First-principles data

1. thermal ALD of NiSi2 on Si-terminated NiSi2(111) from Ni(tmeda)Cl2, then SiH4, then H2, doses: 10 Pa for 2 s then 100 Pa for 10 s then 100 Pa for 10 s, with 5 s purges, tmeda: tetramethylethylenediamine: a mean-field microkinetic model on optB88-vdW//rev-vdW-DF2 (worse than guessing on published processes) (remark: this model missed its lab check; growth from the precursor alone may be false; the model has no sink for the precursor's carbon, so any that stays limits growth; some by-products' volatility is assumed; saturation is unsure, as dense layers rebuild the surface; self-limited growth, off the film's composition; the amount may depend on the film's assumed reach) net Ni growth per cycle at 400 °C 10 atoms/nm², net Si growth per cycle at 400 °C 5.2 atoms/nm²
2. thermal ALD of NiSi on Ni/Si-terminated NiSi(111) from NiCp2, then SiH3N(CH3)2, doses: 10 Pa for 2 s then 100 Pa for 10 s, with 5 s purges: a mean-field microkinetic model on RPBE//rev-vdW-DF2 (worse than guessing on published processes) (remark: this model missed its lab check; the model has no sink for the precursor's carbon, so any that stays limits growth; no growth of NiSi, with solid C favoured; that may be false, as this functional puts deposition too far uphill; not yet steady) net Ni growth per cycle at 200 °C 0.00 atoms/nm², net Si growth per cycle at 200 °C 0.00 atoms/nm²